First-principles data

[RPBE on rescaled r²SCAN geometries] Mo3Al [No. 223], bound Ar–vacancy pair, with the vacancy on the Al site, (remark: not checked against measurements): base-10 logarithm of the number of vacancies per host atom needed to bind half of the argon atoms at 100 °C = -81.1, base-10 logarithm of the number of vacancies per host atom needed to bind half of the argon atoms at 400 °C = -45.6, base-10 logarithm of the number of vacancies per host atom needed to bind half of the argon atoms at 800 °C = -29.2